We ran DFT-r2SCAN on Au₄ClRb₅S₈ in Pmmm, #47 and found that its density is 4.97 g/cm³, its energy above competing phases is 24 meV/atom and its cohesive energy is 3.19 eV/atom. We ran DFT-r2SCAN on BaH₆Y₂ in I4/mmm, #139 and found that its density is 4.25 g/cm³, its energy above competing phases is 72 meV/atom, its cohesive energy is 3.37 eV/atom and its states at Fermi level is 0.28 per eV per atom. We ran DFT-r2SCAN on CoIn₅Ni₈ in Amm2, #38 and found that its density is 8.99 g/cm³, its energy above competing phases is 73 meV/atom, its cohesive energy is 3.94 eV/atom and its states at Fermi level is 0.46 per eV per atom. When Al₃Cr₂LiO₈ in Imm2, #44 is calculated with r2SCAN+U, the density is 4.05 g/cm³ and the energy above competing phases is 26 meV/atom.